Simulation summary

At the RPBE level, the (110) surface of Cu3As in I-43d shows an adsorption energy of whole O2 in RPBE of -0.74 eV.
According to HSE, the copper hafnium oxide Cu2HfO3 in #8 has a volume of 13.6 Å³/atom.
At the r²SCAN level, a (1-21) slab of intermetallic Co13Ir2 in #2 shows an adsorption energy of H by r2SCAN of -0.64 eV, an adsorption energy of S by r2SCAN of -1.98 eV and an adsorption energy of H less that of S by r2SCAN of 1.34 eV.
According to r²SCAN, C4 Hf5 N1 in #166 has a shear modulus of 200 GPa and a Young's modulus of 474 GPa.
According to the study of a defect in HSE06 (with r2SCAN's lattice and size correction), Te vacancy in BiAl3Te6 in P-31c has a defect's donor level by HSE06, below the conduction-band bottom of 1.61 eV, a defect's acceptor level by HSE06, above the valence-band top of 1.91 eV and a defect's deepest level by HSE06, from the nearer band edge of 0.89 eV.
At the r²SCAN level, Al1 F1 S1 in #131 shows a net moment of 0.00 μB/atom.
According to r2SCAN+rVV10, Tl2CuVSe4 in Pmn21 has a volume of 26.2 Å³/atom.
According to r2SCAN+rVV10, the gallium aluminum telluride GaAlTe3 in #9 has a volume of 31.6 Å³/atom.
According to r²SCAN, intermetallic TiPt6Sn in #166 has a volume of 15.7 Å³/atom.
At the GGA-PBEsol level, Hf3HgB4Bi in P3m1 shows a bulk modulus of 129 GPa.
According to r²SCAN, intermetallic Co5Ga in #123 has a net moment of 1.41 μB/atom.
According to GGA-PBEsol, the palladium sulfide Pd16S7 in #217 has a bulk modulus of 162 GPa.